First-principles data

TaNSe in R-3m by HSE -> theoretical layer band gap 0.69 eV
SbPO4 in P2_1/m by r2SCAN+rVV10 -> theoretical layer band gap 5.04 eV, theoretical layer least direct gap 5.16 eV, theoretical layer band gap with spin-orbit coupling 5.01 eV
InCl3 in R-3 by HSE -> theoretical layer band gap 5.40 eV
Ca(NH3)(H5BN)2 in P21/c by r2SCAN+rVV10 -> theoretical layer band gap 4.75 eV
GaSnICl4 in C2/m by HSE -> theoretical layer band gap 3.88 eV
WO(P2O7) in Pnma by HSE -> theoretical layer band gap 3.62 eV
Li2(N2H4)(BH4)2 in P2_12_12_1 by HSE -> theoretical layer band gap 6.72 eV
NiBi3Te in P2_1/m by r2SCAN+rVV10 -> theoretical layer band gap 0.00 eV
YSiTe3 in P-31m by HSE -> theoretical layer band gap 1.65 eV
GaGeTe3 in Cmc21 by r2SCAN+rVV10 -> theoretical layer band gap 0.00 eV
La2GeI2 in P-3m1 by HSE -> theoretical layer band gap 0.74 eV
SiP in Cmc21 by HSE -> theoretical layer band gap 2.59 eV